DFT results

At the r2SCAN level, the Mössbauer hyperfine parameters of 119Sn in SnMoHf in I4mm, #107 shows a tin isomer shift referenced to SnO2 or CaSnO3 of 1.58 mm/s, an electric quadrupole splitting at the tin nucleus of 0.50 mm/s, an electric field gradient V_zz at Sn of -6.08 ×10²¹ V/m² and a Sn quadrupolar asymmetry parameter η_Q of 0.00. According to r2SCAN, the Mössbauer hyperfine parameters of 119Sn in SnPd4As in Pnma, #62 has a tin isomer shift referenced to SnO2 or CaSnO3 of 1.59 mm/s, an electric quadrupole splitting at the tin nucleus of -1.10 mm/s, an electric field gradient V_zz at Sn of 12.9 ×10²¹ V/m² and a Sn quadrupolar asymmetry parameter η_Q of 0.41. According to r2SCAN+rVV10, the 119Sn Mössbauer spectrum of Al2SnCl8 in C2/c has a tin isomer shift referenced to SnO2 or CaSnO3 of 4.36 mm/s, an electric quadrupole splitting at the tin nucleus of -0.18 mm/s, an electric field gradient V_zz at Sn of 2.16 ×10²¹ V/m² and a Sn quadrupolar asymmetry parameter η_Q of 0.06. At the r2SCAN level, the Mössbauer hyperfine parameters of 119Sn in SnCuCe in P63mc, #186 shows a tin isomer shift referenced to SnO2 or CaSnO3 of 1.79 mm/s, an electric quadrupole splitting at the tin nucleus of -0.41 mm/s, an electric field gradient V_zz at Sn of 4.91 ×10²¹ V/m² and a Sn quadrupolar asymmetry parameter η_Q of 0.02. According to r2SCAN, the Mössbauer hyperfine parameters of 119Sn in ordered LaPd2Sn0.5Ge1.5 in P-4m2, #115 has a tin isomer shift referenced to SnO2 or CaSnO3 of 1.83 mm/s, an electric quadrupole splitting at the tin nucleus of 1.41 mm/s, an electric field gradient V_zz at Sn of -17.0 ×10²¹ V/m² and a Sn quadrupolar asymmetry parameter η_Q of 0.00. At the r2SCAN+rVV10 level, the 119Sn Mössbauer spectrum of Sn4S5 in I4/m shows a tin isomer shift referenced to SnO2 or CaSnO3 of 3.15 mm/s, an electric quadrupole splitting at the tin nucleus of -0.28 mm/s, an electric field gradient V_zz at Sn of 3.18 ×10²¹ V/m² and a Sn quadrupolar asymmetry parameter η_Q of 0.62. At the r2SCAN level, the Mössbauer hyperfine parameters of 119Sn in SnCuAgF6 in P-31c, #163 shows a tin isomer shift referenced to SnO2 or CaSnO3 of -0.08 mm/s, an electric quadrupole splitting at the tin nucleus of -0.25 mm/s, an electric field gradient V_zz at Sn of 2.96 ×10²¹ V/m² and a Sn quadrupolar asymmetry parameter η_Q of 0.00. At the r2SCAN level, the Mössbauer hyperfine parameters of 119Sn in SnNiFeTi in F-43m, #216 shows a tin isomer shift referenced to SnO2 or CaSnO3 of 1.21 mm/s, an electric quadrupole splitting at the tin nucleus of -0.03 mm/s, an electric field gradient V_zz at Sn of 0.40 ×10²¹ V/m² and a Sn quadrupolar asymmetry parameter η_Q of 0.00. At the r2SCAN level, the Mössbauer hyperfine parameters of 119Sn in SnZr2Ca3N6 in C2/m, #12 shows a tin isomer shift referenced to SnO2 or CaSnO3 of 0.68 mm/s, an electric quadrupole splitting at the tin nucleus of 0.06 mm/s, an electric field gradient V_zz at Sn of -0.72 ×10²¹ V/m² and a Sn quadrupolar asymmetry parameter η_Q of 0.31. At the r2SCAN level, the Mössbauer hyperfine parameters of 119Sn in ordered Y2Sn0.5Ge0.5N in P-6m2, #187 shows a tin isomer shift referenced to SnO2 or CaSnO3 of 2.18 mm/s, an electric quadrupole splitting at the tin nucleus of 2.90 mm/s, an electric field gradient V_zz at Sn of -35.0 ×10²¹ V/m² and a Sn quadrupolar asymmetry parameter η_Q of 0.00. According to r2SCAN, the Mössbauer hyperfine parameters of 119Sn in SnAg in P63/mmc, #194 has a tin isomer shift referenced to SnO2 or CaSnO3 of 2.44 mm/s, an electric quadrupole splitting at the tin nucleus of -0.37 mm/s, an electric field gradient V_zz at Sn of 4.45 ×10²¹ V/m² and a Sn quadrupolar asymmetry parameter η_Q of 0.00. At the r2SCAN level, the Mössbauer hyperfine parameters of 119Sn in SnCa2Ba in Cmcm, #63 shows a tin isomer shift referenced to SnO2 or CaSnO3 of 1.83 mm/s, an electric quadrupole splitting at the tin nucleus of 0.47 mm/s, an electric field gradient V_zz at Sn of -5.61 ×10²¹ V/m² and a Sn quadrupolar asymmetry parameter η_Q of 0.22. At the r2SCAN level, the Mössbauer hyperfine parameters of 119Sn in Sn2In5Mg5 in C2/m, #12 shows a tin isomer shift referenced to SnO2 or CaSnO3 of 2.43 mm/s, an electric quadrupole splitting at the tin nucleus of -0.88 mm/s, an electric field gradient V_zz at Sn of 10.3 ×10²¹ V/m² and a Sn quadrupolar asymmetry parameter η_Q of 0.46. According to r2SCAN, the 119Sn Mössbauer spectrum of Tl2FeSnF6 in Pmmn has a tin isomer shift referenced to SnO2 or CaSnO3 of 3.37 mm/s, an electric quadrupole splitting at the tin nucleus of 1.53 mm/s, an electric field gradient V_zz at Sn of -18.2 ×10²¹ V/m² and a Sn quadrupolar asymmetry parameter η_Q of 0.29. According to r2SCAN+rVV10, the Mössbauer hyperfine parameters of 119Sn in SnLaSr2Se5 in Cmc21, #36 has a tin isomer shift referenced to SnO2 or CaSnO3 of 2.78 mm/s, an electric quadrupole splitting at the tin nucleus of -1.42 mm/s, an electric field gradient V_zz at Sn of 15.1 ×10²¹ V/m² and a Sn quadrupolar asymmetry parameter η_Q of 0.94. According to r2SCAN, the Mössbauer hyperfine parameters of 119Sn in Sn3PtNi2La3 in P-62m, #189 has a tin isomer shift referenced to SnO2 or CaSnO3 of 1.80 mm/s, an electric quadrupole splitting at the tin nucleus of -0.76 mm/s, an electric field gradient V_zz at Sn of 8.72 ×10²¹ V/m² and a Sn quadrupolar asymmetry parameter η_Q of 0.55. At the r2SCAN+rVV10 level, the Mössbauer hyperfine parameters of 119Sn in SnZn3Sb3 in R-3, #148 shows a tin isomer shift referenced to SnO2 or CaSnO3 of 3.04 mm/s, an electric quadrupole splitting at the tin nucleus of -0.14 mm/s, an electric field gradient V_zz at Sn of 1.64 ×10²¹ V/m² and a Sn quadrupolar asymmetry parameter η_Q of 0.00. According to r2SCAN+rVV10, the 119Sn Mössbauer spectrum of Y8Sn3SbTe4 in R-3m has a tin isomer shift referenced to SnO2 or CaSnO3 of 1.86 mm/s, an electric quadrupole splitting at the tin nucleus of -0.10 mm/s, an electric field gradient V_zz at Sn of 1.15 ×10²¹ V/m² and a Sn quadrupolar asymmetry parameter η_Q of 0.28. According to r2SCAN, the 119Sn Mössbauer spectrum of Ca2Rh4SnSb3 in P-4m2 has a tin isomer shift referenced to SnO2 or CaSnO3 of 1.64 mm/s, an electric quadrupole splitting at the tin nucleus of 1.18 mm/s, an electric field gradient V_zz at Sn of -14.2 ×10²¹ V/m² and a Sn quadrupolar asymmetry parameter η_Q of 0.00. According to r2SCAN+rVV10, the Mössbauer hyperfine parameters of 119Sn in SnAg2SrSe4 in I222, #23 has a tin isomer shift referenced to SnO2 or CaSnO3 of 1.61 mm/s, an electric quadrupole splitting at the tin nucleus of -0.10 mm/s, an electric field gradient V_zz at Sn of 1.14 ×10²¹ V/m² and a Sn quadrupolar asymmetry parameter η_Q of 0.70. According to r2SCAN+rVV10, the Mössbauer hyperfine parameters of 119Sn in SnPuCsTe3 in P21/m, #11 has a tin isomer shift referenced to SnO2 or CaSnO3 of 2.87 mm/s, an electric quadrupole splitting at the tin nucleus of 0.82 mm/s, an electric field gradient V_zz at Sn of -9.58 ×10²¹ V/m² and a Sn quadrupolar asymmetry parameter η_Q of 0.41. According to r2SCAN, the Mössbauer hyperfine parameters of 119Sn in SnIn3Pd in C2/m, #12 has a tin isomer shift referenced to SnO2 or CaSnO3 of 2.49 mm/s, an electric quadrupole splitting at the tin nucleus of 0.41 mm/s, an electric field gradient V_zz at Sn of -4.51 ×10²¹ V/m² and a Sn quadrupolar asymmetry parameter η_Q of 0.77. At the r2SCAN level, the Mössbauer hyperfine parameters of 119Sn in Sn2Hf6Si in P-62m, #189 shows a tin isomer shift referenced to SnO2 or CaSnO3 of 1.62 mm/s, an electric quadrupole splitting at the tin nucleus of -0.83 mm/s, an electric field gradient V_zz at Sn of 10.0 ×10²¹ V/m² and a Sn quadrupolar asymmetry parameter η_Q of 0.00. According to r2SCAN+rVV10, the Mössbauer hyperfine parameters of 119Sn in SnFe2CsCl8 in C2/m, #12 has a tin isomer shift referenced to SnO2 or CaSnO3 of 4.29 mm/s, an electric quadrupole splitting at the tin nucleus of 0.54 mm/s, an electric field gradient V_zz at Sn of -6.15 ×10²¹ V/m² and a Sn quadrupolar asymmetry parameter η_Q of 0.60. At the r2SCAN level, the Mössbauer hyperfine parameters of 119Sn in SnPdSe2 in Pmn21, #31 shows a tin isomer shift referenced to SnO2 or CaSnO3 of 2.36 mm/s, an electric quadrupole splitting at the tin nucleus of -0.62 mm/s, an electric field gradient V_zz at Sn of 7.44 ×10²¹ V/m² and a Sn quadrupolar asymmetry parameter η_Q of 0.18. At the r2SCAN+rVV10 level, the Mössbauer hyperfine parameters of 119Sn in SnTl2LiBr5 in Cmc21, #36 shows a tin isomer shift referenced to SnO2 or CaSnO3 of 4.06 mm/s, an electric quadrupole splitting at the tin nucleus of 0.58 mm/s, an electric field gradient V_zz at Sn of -6.81 ×10²¹ V/m² and a Sn quadrupolar asymmetry parameter η_Q of 0.34. According to r2SCAN+rVV10, the Mössbauer hyperfine parameters of 119Sn in SnSe2 in R-3m, #166 has a tin isomer shift referenced to SnO2 or CaSnO3 of 1.34 mm/s, an electric quadrupole splitting at the tin nucleus of -0.01 mm/s, an electric field gradient V_zz at Sn of 0.092 ×10²¹ V/m² and a Sn quadrupolar asymmetry parameter η_Q of 0.00. According to r2SCAN, the Mössbauer hyperfine parameters of 119Sn in SnSc4S2 in Cmcm, #63 has a tin isomer shift referenced to SnO2 or CaSnO3 of 1.85 mm/s, an electric quadrupole splitting at the tin nucleus of -0.74 mm/s, an electric field gradient V_zz at Sn of 8.17 ×10²¹ V/m² and a Sn quadrupolar asymmetry parameter η_Q of 0.75. At the r2SCAN level, the Mössbauer hyperfine parameters of 119Sn in SnCuPd2 in P4/mmm, #123 shows a tin isomer shift referenced to SnO2 or CaSnO3 of 1.56 mm/s, an electric quadrupole splitting at the tin nucleus of 0.35 mm/s, an electric field gradient V_zz at Sn of -4.17 ×10²¹ V/m² and a Sn quadrupolar asymmetry parameter η_Q of 0.00. At the r2SCAN level, the Mössbauer hyperfine parameters of 119Sn in NbSnYb2O6 in C2/m, #12 shows a tin isomer shift referenced to SnO2 or CaSnO3 of 3.91 mm/s, an electric quadrupole splitting at the tin nucleus of -1.33 mm/s, an electric field gradient V_zz at Sn of 15.5 ×10²¹ V/m² and a Sn quadrupolar asymmetry parameter η_Q of 0.48. At the r2SCAN level, the 119Sn Mössbauer spectrum of Ba2Au7Sn in P-4m2 shows a tin isomer shift referenced to SnO2 or CaSnO3 of 2.21 mm/s, an electric quadrupole splitting at the tin nucleus of 1.17 mm/s, an electric field gradient V_zz at Sn of -14.1 ×10²¹ V/m² and a Sn quadrupolar asymmetry parameter η_Q of 0.00. According to r2SCAN, the Mössbauer hyperfine parameters of 119Sn in SnMnCu2SeS3 in Cm, #8 has a tin isomer shift referenced to SnO2 or CaSnO3 of 1.71 mm/s, an electric quadrupole splitting at the tin nucleus of 0.15 mm/s, an electric field gradient V_zz at Sn of -1.76 ×10²¹ V/m² and a Sn quadrupolar asymmetry parameter η_Q of 0.28.